Calculated properties

Compound; Space group; Functional; Calculated bandgap [eV]
MgHfF6; No. 123; r2SCAN0; 8.7
MgTi2O4; Fd-3m; DFT-HSE06; 1.5